Calculated properties

ordered Cd₀.₂Zn₀.₈S in R3m | Stillinger-Weber (force field) (remark: without LO-TO splitting) | maximum zone-center phonon frequency (no LO-TO splitting): 463 cm^-1
ordered In₀.₇₅Ga₀.₂₅Se₀.₅S₀.₅ in Cm, under an applied pressure of 6 GPa | rVV10 (remark: without LO-TO splitting) | maximum zone-center phonon frequency (no LO-TO splitting): 287 cm^-1